First-principles data

Formula; Case; Method; Remark; Result
atomic F adsorbed on hydroxylated monoclinic ZrO2(-111), with 4.5 bridging OH per nm²; coverage 0.75 per nm²; r²SCAN+rVV10; a bond of the surface opens; "slab deformation energy 2.20 eV; interaction energy between the distorted adsorbate and distorted surface -5.15 eV; dispersion component of the adsorption energy from the nonlocal correlation functional -0.05 eV; zero-point vibrational energy difference upon adsorption 0.05 eV; maximum harmonic frequency of the adsorbate 509 cm-1"
(CH3)2NH adsorbed on the clean Cu(100) surface; coverage 0.99 per nm², intact; r²SCAN+rVV10; -; "slab deformation energy 0.07 eV; distortion energy of the adsorbate, E_dist,ads 0.02 eV; interaction energy between the distorted adsorbate and distorted surface -1.25 eV; dispersion component of the adsorption energy from the nonlocal correlation functional -0.32 eV"